According to r²SCAN, Ta2MgB6 (space group R-3m) has a formation energy of -0.67 eV per atom.

At the r²SCAN level, Ni2FeGd (space group P6_3/mmc) shows a bulk modulus of 125 GPa.

According to r²SCAN, MgPd5S (space group P4/mmm) has a density of 9.16 g/cm³, an energy above competing phases of 30 meV/atom, a cohesive energy of 4.04 eV/atom and a states at Fermi level of 0.35 per eV per atom.

At the r²SCAN level, GaGeCN (space group R3m) shows a density of 6.00 g/cm³, an energy above competing phases of 213 meV/atom and a cohesive energy of 4.89 eV/atom.

At the r²SCAN level, Al2ZnGeN4 (space group I-4) (temperature: 300) shows a lattice thermal conductivity along c at 300 K by the Boltzmann equation in r2SCAN of 73.86 W/(m K).

At the r²SCAN level, Al6WO12 (space group P-1) (temperature: 300) shows a lattice thermal conductivity in its best direction at 300 K by the Boltzmann equation in r2SCAN of 12.61 W/(m K), a mean lattice thermal conductivity with one isotope of each element at 300 K by the Boltzmann equation in r2SCAN of 8.95 W/(m K), a share of the heat-carrying phonons' scattering that is by four-phonon collisions at 300 K by the Boltzmann equation in r2SCAN of 3.6 %, a free path beyond which half of the heat is carried at 300 K by the Boltzmann equation in r2SCAN of 54.7 nm, a lattice thermal conductivity along a at 300 K by the Boltzmann equation in r2SCAN of 8.17 W/(m K) and a lattice thermal conductivity along b at 300 K by the Boltzmann equation in r2SCAN of 12.60 W/(m K).

At the r²SCAN level, a (22-1)-oriented MoRb3N3 surface (space group C2/m) shows a surface energy of 0.36 J/m².

At the optB86b-vdW level, yttrium sesquitelluride (Y2Te3) (space group P-4m2) shows a volume of 31.0 Å³ per atom.

According to r²SCAN, Y3CaO2N2 (space group R-3m) has a formation energy of -2.61 eV per atom.

At the Boltzmann equation in r2SCAN level, SiO2 (space group C2/c) (temperature: 300) shows a mean width of the phonons, as a share of their frequency, in r2SCAN at 300 K of 1.1 % and a share of the lattice thermal conductivity that is tunnelling between modes at 300 K by the Boltzmann equation in r2SCAN of 9.00 %.

According to r²SCAN, Zn2BiSb3 (space group P21/c) has a formation energy of -0.03 eV per atom.

At the HSE level, Si7P8 (space group C2/m) shows a formation energy of -0.15 eV per atom.

According to HSE, MgSi12C12 (space group P3m1) has a theoretical least direct gap of 3.93 eV, a density of 3.21 g/cm³ and an energy above competing phases of 22 meV/atom.

According to r2SCAN+rVV10, Zn3Ru8Te19 (space group Cmc21) has a volume of 23.6 Å³ per atom.

At the r²SCAN level, CaCuZn2 (space group Cmcm) shows a phonon-limited resistivity at 300 K of 15.7 μΩ cm.

According to r2SCAN+rVV10, CuKS (space group Pnma) has a magnetic moment of 0.00 μB per atom.